Simulation summary

Calculations on La2NiP2 in I4/mmm (+3% biaxial strain in the (100) plane, other dimensions held) with CHGNet 0.3.0 (machine-learned potential) yield an energy relative to the unstrained cell of 21.35 meV/atom and a mean in-plane stress, positive in tension of 4.356 GPa.
Calculations on MnRh$_{2}$Al$_{3}$ intermetallic in P4/mmm (biaxially strained by +3% in the (110) plane, cell otherwise fixed) with DFT (LDA) yield a computed band gap of 0.00 eV.
With DFT (r2SCAN), we obtain for Ga$_{8}$Sb$_{5}$As$_{3}$ in I-4m2 a highest zone-centre vibration of the computed cell of 239.6 cm⁻¹ and an energy of mixing from GaAs and GaSb in the F-43m structure of 34.27 meV/atom.
Calculations on Co2CdGe2 in C2/m with DFT (PBEsol) yield a volume of 14.7 Å³/atom.
With DFT (LDA), we obtain for BiSeBr in P63mc a lowest optical phonon at the zone centre (negative if imaginary) of 22.25 cm⁻¹.
Calculations on HgZn$_{4}$STe$_{4}$ in R3m with r2SCAN50+SOC yield a volume of 27.6 Å³/atom.
With rVV10, we obtain for gold difluoride in Cmce a computed band gap of 0.00 eV.
With DFT (PBEsol), we obtain for gold zinc tin telluride (Au$_{2}$ZnSnTe$_{4}$) in I-42m a lowest optical phonon at the zone centre (negative if imaginary) of 25.39 cm⁻¹.
Calculations on indium gallium aluminum arsenide (In$_{3}$Ga$_{2}$Al$_{2}$As$_{7}$) in R3m with PBE0 yield a computed smallest direct gap of 1.391 eV.
Calculations on Li2ReCl6 in R-3 with r2SCAN+D3(BJ) (remark: without LO-TO splitting) yield a highest zone-center phonon of 345 cm-1.
With BEEF-vdW, we obtain for MgScAuCu in F-43m a volume of 18.0 Å³/atom.
Calculations on La$_{6}$CuNi$_{3}$ intermetallic in Amm2 with DFT (PBEsol) yield a formation energy of -0.12 eV/atom.